{"compound": "monoclinic Pb2Ge7Si", "space_group": "No. 8", "method": "HSE06", "atomic volume [A^3/atom]": 25.7}